DFT results

formula  system  functional  remark  result
wurtzite GaN with B on 16.7% of the cation sites  stress-free, one quasi-random Ga40B8N48 cell  HSE06 on r2SCAN+rVV10 geometries  this method missed its lab check  calculated band gap (counting any defect levels) 3.56 eV
perovskite SrTiO3:Ca (4 Ca_Sr per 8 f.u.)  one quasi-random cell, (001) film at +3% biaxial strain, space group Pm  DFT (LDA)  not checked against measurements; for one orientation of the dopants  calculated band gap 2.40 eV